formula & symmetry & system & functional & result \\
\hline
(103)-oriented Sr$_{3}$Cu$_{2}$Sc$_{2}$O$_{5}$S$_{2}$ surface & I4/mmm, #139 & outermost layer half a plane of Sr, subsurface S, from the bulk band edges & DFT-r2SCAN & CBM depth below vacuum 1.30 eV \\
Mg3TeO6 & R3 & N on O's site, site 9b at 0.04 0.7 0.77 & DFT-HSE06 & donor level (+/0) above E$_{v}$ 1.27 eV; donor level (+/0) below E$_{c}$ 3.77 eV; acceptor level (0/−) above E$_{v}$ 2.97 eV; acceptor level (0/−) below E$_{c}$ 2.07 eV \\